Simulation summary

Calculations on WCu<sub>2</sub>O<sub>4</sub> (Fmm2, No. 42) with r2SCANh yield a net moment of 0.00 μB per atom.
With r²SCAN, we obtain for SrMn2H6 (Fd-3m) a net moment of 0.61 μB per atom.